First-principles data

* polar orthorhombic (Pca21) ZrO₂ with In on 12.5% of the cation sites and Nb on 12.5% of the cation sites, zero stress, single Zr₂₄In₄Nb₄O₆₄ SQS, single domain, axis 1 ∥ long axis, axis 3 ∥ P (fluorite reference): r2SCAN+rVV10 clamped-ion contribution to the piezoelectric constant e33 0.64 C/m², internal-relaxation part of the piezoelectric stress coefficient e33 -2.57 C/m², C33 (clamped-ion) 418 GPa